DFT-PBEsol run on AlIn2ScN4 in R3m, (0001) in-plane biaxial strain of -1% finished: lattice strain Δd/d0 of the (0001) planes = 0.484 %
DFT-r2SCAN run on In5NP2As2 in R3m, (0001) in-plane biaxial strain of -1.6% finished: lattice strain Δd/d0 of the (0001) planes = 0.955 %